{"compound": "tetragonal FeCo2Ni", "space_group": "P4mm, no. 99", "method": "GGA-PBEsol", "formation energy [eV per atom]": 0.00}
{"compound": "monoclinic La8P4Se3", "space_group": "C2/m, no. 12", "method": "BEEF-vdW", "formation energy [eV per atom]": -1.67}